Computed values

| Crystal | Symmetry | Functional | Volume [Å³/atom] |
|---|---|---|---|
| Co₂LaSiN | Cmcm, #63 | MACE-MPA-0 (machine-learned potential) | 13.7 |
| Co4CuAl5 | R-3m | DFT (r2SCAN) | 11.6 |